Computed values

| crystal | space group | case | theory | work function φ [eV] |
|---|---|---|---|---|
| (1 0 1) tetragonal dysprosium osmium silicide DyOs₂Si₂ surface | I4/mmm | top layer half a layer of Dy, then Os | r2SCAN | 3.6 |
| monoclinic Mn₃Au₁₁ intermetallic | C2/m | (0 0 1) slab, top layer Au, then Au, Mn, Au, Au, Au and Mn | r2SCAN | 4.8 |